Computed values

hexagonal N2NaU in P63/mmc
functional: r2SCAN
mass density: 7.84 g/cm^3
ΔE vs. competing phases: 18 meV per atom
atomisation energy per atom: 5.29 eV atom⁻¹

trigonal Bi8Mg11 in P-3m1
functional: r2SCAN+rVV10
mass density: 5.88 g/cm^3
ΔE vs. competing phases: 61 meV per atom
atomisation energy per atom: 2.36 eV atom⁻¹
N(EF): 0.37 per eV per atom

trigonal BaI2S6V3 in P321
functional: r2SCAN+rVV10
mass density: 3.66 g/cm^3
ΔE vs. competing phases: 63 meV per atom
atomisation energy per atom: 4.46 eV atom⁻¹

K2Co(CO3)2 in R-3m
functional: r2SCAN
shear elastic modulus: 20 GPa
elastic modulus: 53 GPa